First-principles data

Formula & Space group & Case & Theory & Remark & Result \\
\hline
alpha-quartz silicon(IV) oxide & - & hafnium dopant on a silicon site neighboring an oxygen vacancy defect, net spin 1 μB at charge +1 and 0 μB at charge 0 & hybrid DFT (HSE06) & one charge is never the lowest (negative U) & transition level ε(+/0) measured from the VBM 2.54 eV; transition level ε(+/0) measured down from the CBM 5.29 eV \\
N on O's site in amorphous InGaZnO4 of low density (5.53 g/cm³) & - & at an O site originally bonded to Ga at 1.88 Å, Zn at 1.96 Å, Zn at 2.03 Å, Zn at 2.12 Å & hybrid DFT (HSE06) & a learned potential made the glass; not checked against measurements, and a related check on crystals missed; one site in one model; includes a lasting rearrangement of the glass & transition level ε(+/-) measured from the VBM 1.64 eV \\
vanadium on W's site in free-standing monolayer WSSe (Janus 2H) & - & - & r2SCAN+rVV10+SOC & a carrier spreads over the cell; such values missed their lab check & transition level ε(0/-) measured from the VBM 0.42 eV; transition level ε(0/-) measured down from the CBM 1.16 eV; (0/-1) charge transition level relative to the vacuum level -5.01 eV \\
diamond cubic Si & Fd-3m & interstitial Y, in its lowest form at each charge & hybrid DFT (HSE06) & - & transition level ε(3+/2+) measured from the VBM 0.25 eV; ∂(ε(+3/+2) − E$_{VBM}$)/∂P -15 meV/GPa; shift per unit pressure of the (+3/+2) trap depth measured from the conduction band edge, E$_C$ − E$_T$ -3 meV/GPa \\